Calculated properties

Task: estimate the DFT-HSE06 result for the (0001) face of PtSn₆Sr₂ (No. 164) (slab thickness = 12.0 Å) (remark: doubtful: it includes the strain energy of another functional's geometry).
Answer: surface formation energy 0.7 J/m²

Q: What does DFT (LDA) give for the (101̄0) face of IrNpSn (No. 189) (slab thickness = 12.6 Å) (remark: doubtful: it includes the strain energy of another functional's geometry)?
A: The surface formation energy is 1.6 J/m².

Q: What does HSE12s give for the (010) face of C₄CrHf₂Ti (No. 12) (slab thickness = 6.3 Å) (remark: doubtful: it includes the strain energy of another functional's geometry)?
A: The surface formation energy is 3.6 J/m².

Q: What does EAM (force field) give for the (111) face of L12 Pt₃Zr (No. 221) (slab thickness = 4.6 Å)?
A: The surface formation energy is 1.8 J/m².

Task: estimate the GAM result for the (112̄0) face of Li₂N₂Ti (No. 164) (slab thickness = 7.6 Å).
Answer: surface formation energy 1.3 J/m²

Q: What does MACE-MPA-0 (machine-learned potential) give for the (101̄0) face of Au₂La₃Mg₃Pd (No. 189) (slab thickness = 20.1 Å)?
A: The surface formation energy is 0.8 J/m².

Q: What does DFT-r2SCAN give for the (110) face of AlPtRuTi (No. 99) (slab thickness = 6.6 Å)?
A: The surface formation energy is 1.7 J/m².

Task: estimate the r²SCAN+rVV10 result for the (101̄0) face of Ge₂Ni₃Pd₃Si (No. 189) (slab thickness = 10.7 Å) (remark: doubtful: it includes the strain energy of another functional's geometry).
Answer: surface formation energy 1.9 J/m²

Task: estimate the HSEsol result for the (101̄1) face of As₂LaZn₂ (No. 164) (slab thickness = 9.7 Å) (remark: doubtful: it includes the strain energy of another functional's geometry).
Answer: surface formation energy 0.6 J/m²

Q: What does r²SCAN+D3(BJ) give for the (112̄0) face of CSc₅ (No. 166) (slab thickness = 8.1 Å) (remark: doubtful: it includes the strain energy of another functional's geometry)?
A: The surface formation energy is 1.7 J/m².

Task: estimate the HISS+SOC result for the (112̄0) face of Ga₃InP₃Sb (No. 156) (slab thickness = 6.0 Å) (remark: doubtful: it includes the strain energy of another functional's geometry).
Answer: surface formation energy 0.7 J/m²

Q: What does vdW-DF2 give for the (100) face of HfNi₂Si₂ (No. 129) (slab thickness = 7.4 Å) (remark: doubtful: it includes the strain energy of another functional's geometry)?
A: The surface formation energy is 1.4 J/m².

Task: estimate the AM05 result for the (100) surface of Sr2GeO4 (P21/m) (10.8 Å film) (remark: doubtful: it includes the strain energy of another functional's geometry).
Answer: surface formation energy 0.7 J/m²

Task: estimate the vdW-DF-C09 result for the (101̄0) face of AlIrLu (No. 189) (slab thickness = 6.0 Å) (remark: doubtful: it includes the strain energy of another functional's geometry).
Answer: surface formation energy 2.0 J/m²

Task: estimate the SevenNet-l3i5 (machine-learned potential) result for the (101) face of AlCr₄V (No. 123) (slab thickness = 10.9 Å).
Answer: surface formation energy 3.0 J/m²

Q: What does r²SCAN+SOC give for the (001) surface of Mg4CuGa (C2/c) (7.2 Å film) (remark: doubtful: it includes the strain energy of another functional's geometry)?
A: The surface formation energy is 0.9 J/m².

Q: What does WC give for the (010) face of Be₂SSe₄Zn₃ (No. 8) (slab thickness = 5.7 Å) (remark: doubtful: it includes the strain energy of another functional's geometry)?
A: The surface formation energy is 0.6 J/m².

Q: What does PET-OMat-S (machine-learned potential) give for the (001) surface of ScPtGe (Pnma) (11.1 Å film)?
A: The surface formation energy is 1.5 J/m².

Task: estimate the DFT-r2SCAN result for the (111) surface of Ca6Mg2N (Fm-3m) (17.7 Å film).
Answer: surface formation energy 0.6 J/m²

Task: estimate the DFT-HSE06 result for the (100) face of Mg₄Se₅Zn (No. 119) (slab thickness = 4.1 Å).
Answer: surface formation energy 0.4 J/m²

Task: estimate the DFT-r2SCAN result for the (010) face of AuInSr (No. 62) (slab thickness = 4.7 Å).
Answer: surface formation energy 0.7 J/m²

Q: What does DFT-r2SCAN give for the (112̄0) face of AsGa₅NP₃ (No. 160) (slab thickness = 5.6 Å)?
A: The surface formation energy is 0.7 J/m².

Q: What does DFT-PBEsol give for the (0001) face of Li₂SiZn (No. 194) (slab thickness = 12.2 Å)?
A: The surface formation energy is 0.4 J/m².

Task: estimate the DFT (LDA) result for the (100) face of Fe₅Ir (No. 65) (slab thickness = 8.1 Å) (remark: doubtful: it includes the strain energy of another functional's geometry).
Answer: surface formation energy 2.9 J/m²